A (001) film of Ca4LaSe5 (about 15 Å thick ({100} on the underlying cubic axes), with Sr for the outermost Ca) was studied in SG4, where its density of states within about 0.2 eV of the Fermi level equals 0.158 states/eV per atom. Within LDA, a neutral lead-on-tin antisite defect in a sheet of lead tin selenide PbSnSe2 (supercell size: 36 atoms, reference: pure elements) (remark: doubtful: it includes the strain energy of another functional's geometry) is found to have a formation energy of -0.10 eV.